First-principles data

Q: What does r2SCAN give for hexagonal cerium silicide (Ce$_5$Si$_3$) (space group P6$_3$/mcm)?
A: The crystallographic density D$_x$ is 5.96 g/cm3, the decomposition energy (negative if stable) is 25 meV per atom, the atomization energy per atom is 4.84 eV/atom and the DOS at the Fermi level is 1.33 per eV per atom.
Experimentally, Ce5Si3 (I4/mcm) has a density of 6.079 g/cm³ (X-ray).

Task: estimate the r²SCAN+D4 result for 1T-PtSe2 (space group P-3m1).
Answer: crystallographic density D$_x$ 9.06 g/cm3, decomposition energy (negative if stable) -108 meV per atom and DOS at the Fermi level 0.03 per eV per atom
Measurements on it find a density of 9.53 g/cm³.